Calculations on SiBr3CH3 adsorbed on Si-terminated t-MoSi2(112) with detailed balance with unit sticking on optB88-vdW//rev-vdW-DF2 (remark: the same calculation in rev-vdW-DF2 missed its lab check on binding energies) yield a log10 of the thermal desorption rate constant k_des in s⁻¹ at 200 °C of 10.6, a log10 of the thermal desorption rate constant k_des in s⁻¹ at 300 °C of 11.6 and a log10 of the thermal desorption rate constant k_des in s⁻¹ at 400 °C of 12.3.
With detailed balance with unit sticking on RPBE//rev-vdW-DF2, we obtain for the CH3/Pt(111) adsorption system (remark: the same calculation in rev-vdW-DF2 missed its lab check on binding energies) a log10 of the thermal desorption rate constant k_des in s⁻¹ at 200 °C of -1.6, a log10 of the thermal desorption rate constant k_des in s⁻¹ at 300 °C of 1.4 and a log10 of the thermal desorption rate constant k_des in s⁻¹ at 400 °C of 3.5.
With detailed balance with unit sticking on RPBE//rev-vdW-DF2, we obtain for AlH3 adsorbed on Mo(110) (remark: the same calculation in rev-vdW-DF2 missed its lab check on binding energies; some starts fell apart, so it may be short-lived) a log10 of the thermal desorption rate constant k_des in s⁻¹ at 200 °C of -12.0, a log10 of the thermal desorption rate constant k_des in s⁻¹ at 300 °C of -7.2 and a log10 of the thermal desorption rate constant k_des in s⁻¹ at 400 °C of -3.7.
Calculations on MoO2I2 on the Si-terminated (110) surface of Mo3Si with detailed balance with unit sticking on r2SCAN+rVV10//rev-vdW-DF2 (remark: the same calculation in rev-vdW-DF2 missed its lab check on binding energies) yield a log10 of the thermal desorption rate constant k_des in s⁻¹ at 200 °C of -24.9, a log10 of the thermal desorption rate constant k_des in s⁻¹ at 300 °C of -17.3 and a log10 of the thermal desorption rate constant k_des in s⁻¹ at 400 °C of -12.0.
With detailed balance with unit sticking on optB88-vdW//rev-vdW-DF2, we obtain for cyclo[CH2CH2CH2CH2CHCH] adsorbed on W(110) (remark: the same calculation in rev-vdW-DF2 missed its lab check on binding energies) a log10 of the thermal desorption rate constant k_des in s⁻¹ at 200 °C of -0.5, a log10 of the thermal desorption rate constant k_des in s⁻¹ at 300 °C of 2.7 and a log10 of the thermal desorption rate constant k_des in s⁻¹ at 400 °C of 4.9.
Calculations on Pt(CH2CHCH2)2 adsorbed on Si-terminated PtSi(011) (axes b < a < c) with detailed balance with unit sticking on rev-vdW-DF2 (remark: this method missed its lab check on binding energies) yield a log10 of the thermal desorption rate constant k_des in s⁻¹ at 200 °C of -22.7, a log10 of the thermal desorption rate constant k_des in s⁻¹ at 300 °C of -15.7 and a log10 of the thermal desorption rate constant k_des in s⁻¹ at 400 °C of -10.8.
Calculations on the IrCl(CO)3/Ir(111) adsorption system with detailed balance with unit sticking on optB88-vdW//rev-vdW-DF2 (remark: the same calculation in rev-vdW-DF2 missed its lab check on binding energies) yield a log10 of the thermal desorption rate constant k_des in s⁻¹ at 200 °C of -15.6, a log10 of the thermal desorption rate constant k_des in s⁻¹ at 300 °C of -9.7 and a log10 of the thermal desorption rate constant k_des in s⁻¹ at 400 °C of -5.6.
Calculations on the N2/Ru(10-15) adsorption system with detailed balance with unit sticking on rev-vdW-DF2 (remark: this method missed its lab check on binding energies) yield a log10 of the thermal desorption rate constant k_des in s⁻¹ at 200 °C of 5.8, a log10 of the thermal desorption rate constant k_des in s⁻¹ at 300 °C of 7.7 and a log10 of the thermal desorption rate constant k_des in s⁻¹ at 400 °C of 9.0.
With detailed balance with unit sticking on rev-vdW-DF2, we obtain for NiCp2 adsorbed on Ni-terminated δ-Ni2Si(100) (axes b < a < c) (remark: this method missed its lab check on binding energies) a log10 of the thermal desorption rate constant k_des in s⁻¹ at 200 °C of 0.0, a log10 of the thermal desorption rate constant k_des in s⁻¹ at 300 °C of 3.1 and a log10 of the thermal desorption rate constant k_des in s⁻¹ at 400 °C of 5.3.
With detailed balance with unit sticking on r2SCAN+rVV10//rev-vdW-DF2, we obtain for HN(CH3)2 on Si-terminated C54-TiSi2(111) (remark: the same calculation in rev-vdW-DF2 missed its lab check on binding energies) a log10 of the thermal desorption rate constant k_des in s⁻¹ at 200 °C of 6.7, a log10 of the thermal desorption rate constant k_des in s⁻¹ at 300 °C of 8.4 and a log10 of the thermal desorption rate constant k_des in s⁻¹ at 400 °C of 9.5.
With detailed balance with unit sticking on rev-vdW-DF2, we obtain for CH3CH(CH3)NCCH2 adsorbed on Al/Ni-terminated NiAl(110) (remark: this method missed its lab check on binding energies) a log10 of the thermal desorption rate constant k_des in s⁻¹ at 200 °C of 0.1, a log10 of the thermal desorption rate constant k_des in s⁻¹ at 300 °C of 3.4 and a log10 of the thermal desorption rate constant k_des in s⁻¹ at 400 °C of 5.7.
Calculations on CH3CH2CH3* on Co/Si-terminated CoSi(100) with detailed balance with unit sticking on rev-vdW-DF2 (remark: this method missed its lab check on binding energies) yield a log10 of the thermal desorption rate constant k_des in s⁻¹ at 200 °C of 10.4, a log10 of the thermal desorption rate constant k_des in s⁻¹ at 300 °C of 11.1 and a log10 of the thermal desorption rate constant k_des in s⁻¹ at 400 °C of 11.7.
With detailed balance with unit sticking on optB88-vdW//rev-vdW-DF2, we obtain for HCl on Al-terminated γ-TiAl(110) (remark: the same calculation in rev-vdW-DF2 missed its lab check on binding energies) a log10 of the thermal desorption rate constant k_des in s⁻¹ at 200 °C of 11.3, a log10 of the thermal desorption rate constant k_des in s⁻¹ at 300 °C of 11.7 and a log10 of the thermal desorption rate constant k_des in s⁻¹ at 400 °C of 11.9.
Calculations on SiClI3 adsorbed on Si-terminated CoSi2(111) with detailed balance with unit sticking on optB88-vdW//rev-vdW-DF2 (remark: the same calculation in rev-vdW-DF2 missed its lab check on binding energies) yield a log10 of the thermal desorption rate constant k_des in s⁻¹ at 200 °C of 9.3, a log10 of the thermal desorption rate constant k_des in s⁻¹ at 300 °C of 10.6 and a log10 of the thermal desorption rate constant k_des in s⁻¹ at 400 °C of 11.5.
Calculations on adsorbed Si2H6 on the silicon-terminated (210) surface of TiSi (indexed with b < c < a) with detailed balance with unit sticking on optB88-vdW//rev-vdW-DF2 (remark: the same calculation in rev-vdW-DF2 missed its lab check on binding energies; an adsorbate has partly split) yield a log10 of the thermal desorption rate constant k_des in s⁻¹ at 200 °C of -0.3, a log10 of the thermal desorption rate constant k_des in s⁻¹ at 300 °C of 2.8 and a log10 of the thermal desorption rate constant k_des in s⁻¹ at 400 °C of 5.0.
Calculations on Ni(CH2CHCH2)Cp adsorbed on Ni/Si-terminated NiSi(111) with detailed balance with unit sticking on optB88-vdW//rev-vdW-DF2 (remark: the same calculation in rev-vdW-DF2 missed its lab check on binding energies) yield a log10 of the thermal desorption rate constant k_des in s⁻¹ at 200 °C of -2.5, a log10 of the thermal desorption rate constant k_des in s⁻¹ at 300 °C of 1.1 and a log10 of the thermal desorption rate constant k_des in s⁻¹ at 400 °C of 3.6.
Calculations on AlH2(Me-amd) adsorbed on Al/Rh-terminated RhAl(110) (Me-amd: N,N'-dimethylacetamidinate) with detailed balance with unit sticking on optB88-vdW//rev-vdW-DF2 (remark: the same calculation in rev-vdW-DF2 missed its lab check on binding energies) yield a log10 of the thermal desorption rate constant k_des in s⁻¹ at 200 °C of -16.5, a log10 of the thermal desorption rate constant k_des in s⁻¹ at 300 °C of -10.6 and a log10 of the thermal desorption rate constant k_des in s⁻¹ at 400 °C of -6.5.
With detailed balance with unit sticking on r2SCAN+rVV10//rev-vdW-DF2, we obtain for CH3NCH2* on N/Ti-terminated TiN(100) (remark: the same calculation in rev-vdW-DF2 missed its lab check on binding energies) a log10 of the thermal desorption rate constant k_des in s⁻¹ at 200 °C of 5.1, a log10 of the thermal desorption rate constant k_des in s⁻¹ at 300 °C of 7.0 and a log10 of the thermal desorption rate constant k_des in s⁻¹ at 400 °C of 8.4.
With detailed balance with unit sticking on rev-vdW-DF2, we obtain for SiClF3* on Si/Ti-terminated Ti5Si3(0001) (remark: this method missed its lab check on binding energies; the program warned about an electronic state; some starts fell apart, so it may be short-lived) a log10 of the thermal desorption rate constant k_des in s⁻¹ at 200 °C of -2.0, a log10 of the thermal desorption rate constant k_des in s⁻¹ at 300 °C of 1.3 and a log10 of the thermal desorption rate constant k_des in s⁻¹ at 400 °C of 3.5.
Calculations on SiCl2 on the Si-terminated (111) surface of NiSi2 with detailed balance with unit sticking on rev-vdW-DF2 (remark: this method missed its lab check on binding energies) yield a log10 of the thermal desorption rate constant k_des in s⁻¹ at 200 °C of -0.9, a log10 of the thermal desorption rate constant k_des in s⁻¹ at 300 °C of 2.1 and a log10 of the thermal desorption rate constant k_des in s⁻¹ at 400 °C of 4.2.
With detailed balance with unit sticking on optB88-vdW//rev-vdW-DF2, we obtain for HCl(ads) on IrSi(011) (b < a < c setting) with outermost Si layer (remark: the same calculation in rev-vdW-DF2 missed its lab check on binding energies) a log10 of the thermal desorption rate constant k_des in s⁻¹ at 200 °C of 10.6, a log10 of the thermal desorption rate constant k_des in s⁻¹ at 300 °C of 11.2 and a log10 of the thermal desorption rate constant k_des in s⁻¹ at 400 °C of 11.6.
Calculations on SiH3Cl on the Si-terminated (10-12) surface of TaSi2 with detailed balance with unit sticking on optB88-vdW//rev-vdW-DF2 (remark: the same calculation in rev-vdW-DF2 missed its lab check on binding energies) yield a log10 of the thermal desorption rate constant k_des in s⁻¹ at 200 °C of 8.4, a log10 of the thermal desorption rate constant k_des in s⁻¹ at 300 °C of 9.9 and a log10 of the thermal desorption rate constant k_des in s⁻¹ at 400 °C of 10.8.
With detailed balance with unit sticking on optB88-vdW//rev-vdW-DF2, we obtain for CF2O adsorbed on Rh(211) (remark: the same calculation in rev-vdW-DF2 missed its lab check on binding energies; some starts fell apart, so it may be short-lived) a log10 of the thermal desorption rate constant k_des in s⁻¹ at 200 °C of 7.9, a log10 of the thermal desorption rate constant k_des in s⁻¹ at 300 °C of 9.5 and a log10 of the thermal desorption rate constant k_des in s⁻¹ at 400 °C of 10.6.
With detailed balance with unit sticking on rev-vdW-DF2, we obtain for CO adsorbed on Al-terminated θ-CuAl2(001) (remark: this method missed its lab check on binding energies) a log10 of the thermal desorption rate constant k_des in s⁻¹ at 200 °C of 8.5, a log10 of the thermal desorption rate constant k_des in s⁻¹ at 300 °C of 9.9 and a log10 of the thermal desorption rate constant k_des in s⁻¹ at 400 °C of 10.9.